Computed values

* juangodoyite Na2CuC2O6, Ag(Na) defect, 1 out of 8: DFT (r2SCAN) (remark: doubtful: it includes the strain energy of another functional's geometry) energy of substitution 3.41 eV
* La3PbC (space group R-3m), Al substituting for Pb, 1 in 7: hybrid DFT (HSE06) (remark: doubtful: it includes the strain energy of another functional's geometry) energy of substitution 1.16 eV
* HfGeO4 (space group I41/a), Re substituting for Hf, 1 in 10: PET-OMat-S+D3(BJ) (machine-learned potential) energy of substitution 8.78 eV
* Cd3HgZn2S6 (cadmium mercury zinc sulfide) (space group P3m1, trigonal), Ga(Cd) defect (site 1 of 3), 1 out of 12: hybrid DFT (HSE06) (remark: doubtful: it includes the strain energy of another functional's geometry) energy of substitution 1.00 eV
* SrAl (space group Cmcm), Sn substituting for Al (4-fold site), 1 in 16: SCAN+rVV10 (remark: doubtful: it includes the strain energy of another functional's geometry) energy of substitution -0.93 eV
* Ti8SiC3 (space group R-3m, rhombohedral), Hf(Ti) defect (3-fold site), 1 out of 16: DFT (r2SCAN) energy of substitution -0.36 eV
* Ti4MoC5 (titanium molybdenum carbide) (space group R-3m, rhombohedral), N(C) defect (site 1 of 3), 1 out of 20: r²SCAN+SOC energy of substitution -2.03 eV
* Rb2CaCdF6 (rubidium calcium cadmium fluoride) (space group Fm-3m, cubic), In(Cd) defect, 1 out of 4: r²SCAN+D3(BJ)-ATM energy of substitution 1.14 eV